- vanadium molybdenum nitride (V₃Mo₅N₈) (#164), neutral vanadium-on-Mo antisite (site 2 of 3), 32-atom cell: r²SCAN mean outward shift of the defect site's first shell of neighbours -0.041 Å, largest shift of a host atom 0.043 Å
- MgZn7O8 (I-42m), neutral Zn vacancy (site 2 of 3), 32-atom cell: r²SCAN mean outward shift of the defect site's first shell of neighbours 0.229 Å, largest shift of a host atom 0.249 Å
- cesium potassium mercury arsenide (Cs₂K₂HgAs₂) (#166), V_As⁰, 28-atom cell: r²SCAN mean outward shift of the defect site's first shell of neighbours -1.304 Å, largest shift of a host atom 1.304 Å
- tin platinum selenide (SnPt₃Se₈) (#10), Se_Pt⁰ (site 3 of 3), 24-atom cell: r2SCAN+D3(BJ) mean outward shift of the defect site's first shell of neighbours 0.143 Å, largest shift of a host atom 0.148 Å
- hafnium titanium copper germanide (HfTiCu₂Ge₄) (#99), V_Hf⁰, 32-atom cell: r²SCAN mean outward shift of the defect site's first shell of neighbours -0.037 Å, largest shift of a host atom 0.076 Å
- AgCuHgGeTe₄ (#82), Te_Ge⁰, 32-atom cell: r²SCAN mean outward shift of the defect site's first shell of neighbours 0.299 Å, largest shift of a host atom 0.309 Å
- Hf-Zr-Cu compound HfZrCu₆ (#25), V_Cu⁰ (site 3 of 4), 32-atom cell: r²SCAN mean outward shift of the defect site's first shell of neighbours -0.026 Å, largest shift of a host atom 0.291 Å
- Ag2GaAlSe4 (I-4), neutral Ag-on-Ga antisite, 32-atom cell: r²SCAN mean outward shift of the defect site's first shell of neighbours 0.148 Å, largest shift of a host atom 0.178 Å
- WSn3S4Se4 (Cm), neutral Se vacancy (site 3 of 3), 24-atom cell: r²SCAN mean outward shift of the defect site's first shell of neighbours 0.277 Å, largest shift of a host atom 0.309 Å
- V₆Ge₂P (#157), neutral vanadium-on-Ge antisite, 27-atom cell: r²SCAN mean outward shift of the defect site's first shell of neighbours 0.012 Å, largest shift of a host atom 0.200 Å
- cobalt aluminum germanide (Co₂AlGe) (#123), Al_Co⁰, 32-atom cell: r²SCAN mean outward shift of the defect site's first shell of neighbours 0.039 Å, largest shift of a host atom 0.102 Å
- K₂NaAg₃C₆N₆ (#162), Na_Ag⁰, 36-atom cell: r²SCAN mean outward shift of the defect site's first shell of neighbours 0.091 Å, largest shift of a host atom 0.884 Å
- sodium boride (Na₃B₂₀) (#65), V_B⁰ (site 2 of 6), 46-atom cell: r²SCAN mean outward shift of the defect site's first shell of neighbours 0.078 Å, largest shift of a host atom 0.154 Å
- Nb14ZnSn (P4/mmm), neutral Nb vacancy (site 5 of 5), 32-atom cell: r²SCAN (remark: doubtful: the result may have an error that comes from the set-up or the analysis) mean outward shift of the defect site's first shell of neighbours -0.018 Å
- calcium magnesium sulfide (Ca₅MgS₆) (#12), V_Ca⁰ (site 1 of 3), 36-atom cell: r²SCAN mean outward shift of the defect site's first shell of neighbours 0.104 Å, largest shift of a host atom 0.193 Å
- Nb-W-Ir compound Nb₆WIr (#38), V_Nb⁰ (site 2 of 4), 32-atom cell: r²SCAN mean outward shift of the defect site's first shell of neighbours -0.079 Å, largest shift of a host atom 0.087 Å
- Hf4PtGa3 (Pmm2), neutral Ga vacancy (site 3 of 3), 32-atom cell: r²SCAN mean outward shift of the defect site's first shell of neighbours -0.003 Å, largest shift of a host atom 0.082 Å
- MgCd₄S₃Se₂ (#1), V_Cd⁰ (site 3 of 4), 30-atom cell: r²SCAN mean outward shift of the defect site's first shell of neighbours -0.107 Å, largest shift of a host atom 0.152 Å
- YGeBi (#63), V_Bi⁰, 30-atom cell: r²SCAN mean outward shift of the defect site's first shell of neighbours -0.188 Å, largest shift of a host atom 0.489 Å
- CdHgZn4S6 (P3m1), neutral Zn vacancy (site 3 of 4), 36-atom cell: r²SCAN mean outward shift of the defect site's first shell of neighbours -0.013 Å, largest shift of a host atom 0.246 Å
- MnNi14As (P4/mmm), neutral Ni vacancy (site 5 of 5), 32-atom cell: r²SCAN mean outward shift of the defect site's first shell of neighbours -0.027 Å, largest shift of a host atom 0.096 Å
- bismuth chromium fluoride (BiCrF₆) (#148), Bi_Cr⁰, 32-atom cell: r²SCAN mean outward shift of the defect site's first shell of neighbours 0.235 Å, largest shift of a host atom 0.631 Å
- vanadium tantalum niobium carbide (VTa₂NbC₄) (#119), Vac_C⁰ (next to 1 Nb, 3 Ta and 2 V), 32-atom cell: r²SCAN mean outward shift of the defect site's first shell of neighbours 0.085 Å, largest shift of a host atom 0.115 Å
- Hf4C3S (R-3m), neutral C-on-S antisite, 32-atom cell: r²SCAN mean outward shift of the defect site's first shell of neighbours -0.183 Å, largest shift of a host atom 0.190 Å
- Au-Cu-Sn compound AuCu₃Sn₄ (#164), V_Cu⁰ (site 3 of 4), 48-atom cell: r²SCAN mean outward shift of the defect site's first shell of neighbours -0.073 Å, largest shift of a host atom 0.108 Å
- thallium gallium oxide (TlGaO₂) (#46), V_Tl⁰, 32-atom cell: r²SCAN mean outward shift of the defect site's first shell of neighbours 0.015 Å, largest shift of a host atom 0.463 Å
- Fe-Co-Pt compound Fe₂Co₃Pt (#123), V_Pt⁰, 24-atom cell: r²SCAN mean outward shift of the defect site's first shell of neighbours -0.043 Å, largest shift of a host atom 0.078 Å
- cobalt nickel indium antimonide (Co₂Ni₂InSb) (#187), V_In⁰, 36-atom cell: GGA-PBEsol (remark: not the ground state) mean outward shift of the defect site's first shell of neighbours -0.279 Å, largest shift of a host atom 1.334 Å
- Ti-Al compound TiAl₂ (#139), V_Al⁰, 27-atom cell: r²SCAN mean outward shift of the defect site's first shell of neighbours -0.006 Å, largest shift of a host atom 0.066 Å
- Sr-Rh-Zn compound Sr₂RhZn (#160), V_Sr⁰ (site 2 of 2), 28-atom cell: r²SCAN mean outward shift of the defect site's first shell of neighbours -0.015 Å, largest shift of a host atom 0.152 Å
- Au₂GeSb (#166), V_Au⁰, 28-atom cell: r²SCAN mean outward shift of the defect site's first shell of neighbours 0.325 Å, largest shift of a host atom 0.379 Å
- Ca-Pd-Cu-Ga compound CaPdCuGa (#160), Pd_Ca⁰, 32-atom cell: r²SCAN mean outward shift of the defect site's first shell of neighbours -0.070 Å, largest shift of a host atom 1.175 Å